Calculated properties

PbHgS2 in P3m1 by PET-MAD-S 1.6+D3(BJ) (machine-learned potential) → heat of formation -0.36 eV atom⁻¹
MgZnBiI in P3m1 by r2SCANh → calculated E_g^dir 0.359 eV
ordered Ba0.5Sr0.5ZrO3 in Amm2 by DFT-PBEsol (remark: without LO-TO splitting) → highest Γ-point phonon frequency 755 cm-1
InGa5Al2Se8 in P3m1 by PBE+D3(BJ) → calculated E_g^dir 0.891 eV
cubic BaTiO3 in Pm-3m, +1% uniaxial strain along [110], other dimensions held by DFT-r2SCAN (remark: doubtful) → hole effective mass (harmonic mean over directions) 1.198 m_e
Zr3Si3P8 in P-6, at 15 GPa by DFT-r2SCAN → V/N 16.8 A^3/atom
Ga2H3P3O9 in P63/m by DFT-PBEsol → effective mass of electrons 0.78 m_e
Si3H, sheet, +2% biaxial strain in its plane by DFT-HSE06 → calculated E_g^dir 1.870 eV